Computed values

## CoMnFe2O6 [Ibca]
r2SCAN+U results
largest atomic magnetic moment: 3.93 Bohr magnetons
magnetic polarization J: 0.00 T
FM stabilisation energy against the most favourable competing order: -52 meV per magnetic atom